Calculated properties

PET-OMat-S (machine-learned potential) predicts that AlIn₃N₄ in Pm3̄m has a mean atomic volume of 12.1 Å³/atom.
N12 gives CdSiP2 in I-42d (+1% uniaxial strain along [100]) a mean atomic volume of 20.6 Å³/atom.